First-principles data

Formula  Case  Functional  Remark  Result
ZrCp(NMe2)3 adsorbed on fluorinated α-Al2O3(0001), with 15.3 bridging F per nm²  coverage 0.73 per nm², intact  r²SCAN+rVV10  -  adsorption-induced deformation energy of the surface 0.00 eV; adsorbate strain energy (distortion/interaction analysis) 0.07 eV; interaction energy between the deformed adsorbate and the deformed surface -0.66 eV; nonlocal correlation contribution to the adsorption energy (dispersion) -0.55 eV
HfCl₄ adsorbed on CH₃-terminated Si(111), with one CH₃ on each top Si atom  coverage 0.87 per nm², intact  r²SCAN+rVV10  -  adsorption-induced deformation energy of the surface 0.00 eV; adsorbate strain energy (distortion/interaction analysis) 0.01 eV; interaction energy between the deformed adsorbate and the deformed surface -0.40 eV; nonlocal correlation contribution to the adsorption energy (dispersion) -0.27 eV; change in vibrational zero-point energy (ZPE) due to adsorption 0.01 eV; maximum adsorbate vibrational wavenumber (harmonic approximation) 397 cm^-1
Hf(OMe)4 adsorbed on amorphous SiO2 with 4.1 Si-CH3 per nm²  coverage 0.69 per nm², intact  r²SCAN+rVV10  one small patch, and a learned potential made the glass  adsorption-induced deformation energy of the surface 2.08 eV; adsorbate strain energy (distortion/interaction analysis) 1.23 eV; interaction energy between the deformed adsorbate and the deformed surface -4.34 eV; nonlocal correlation contribution to the adsorption energy (dispersion) -0.84 eV
SiMeCl3 adsorbed on hydroxylated anatase TiO2(001), with 4.7 terminal OH per nm²  coverage 0.78 per nm², intact  r²SCAN+rVV10  the real surface's reconstruction is left out  adsorption-induced deformation energy of the surface 2.26 eV; adsorbate strain energy (distortion/interaction analysis) 2.91 eV; interaction energy between the deformed adsorbate and the deformed surface -5.99 eV; nonlocal correlation contribution to the adsorption energy (dispersion) -0.55 eV